Q: What does BEEF-vdW give for a Nb-on-Mo substitution in AgCl₆Mo [R3̄] (1 out of 4)?
A: The density of states within about 0.4 eV of the Fermi level is 0.369 states/eV per atom, the spin polarisation near the Fermi level is 88.38 %, the net spin moment of the cell is 3 μB and the largest spin moment on one atom is 0.916 μB.

Q: What does DFT-LDA give for chalcopyrite copper indium diselenide?
A: The formation energy is -0.42 eV/atom.
Experiment gives CuInSe2 (I-42d) a formation enthalpy of -200 kJ/mol.

Task: estimate the hybrid DFT (HSE06) result for a neutral O vacancy (4-fold site) in KBO2 [R-3c] (48-atom cell).
Answer: mean outward shift of the defect site's first shell of neighbours -0.263 Å and largest shift of a host atom 0.500 Å

Task: estimate the DFT (PBEsol) result for the (010) surface of Hg3SeTe2 [Imm2] (6.8 Å film).
Answer: electron affinity 4.27 eV